DFT results

We ran PBE on Cd7S2Se5 (space group Immm, orthorhombic) (Immm order with 43% unlike pairs) and found that its E − E(Immm order, 48% unlike pairs) is 0.848 meV/atom. When In2N7Sc5 (space group Immm, orthorhombic) (Immm order with 29% unlike pairs) is calculated with r2SCAN (remark: doubtful: it includes the strain energy of another functional's geometry), the E − E(Immm order, 48% unlike pairs) is -10.12 meV/atom.